Calculated properties

| formula | symmetry | system | theory | result |
|---|---|---|---|---|
| FeAu$_7$ | Fm$\bar{3}$m, cubic | - | MACE-MPA-0 (machine-learned potential) | incompressibility 124 GPa |
| C$_6$Br$_6$ | P2$_1$/c, monoclinic | constrained to the C$_6$I$_6$ lattice | HSE06+D3 | avg. NN distance r$_{NN}$ 1.635 angstrom; mean first-shell distance ⟨R⟩ for the Br site 1.872 angstrom |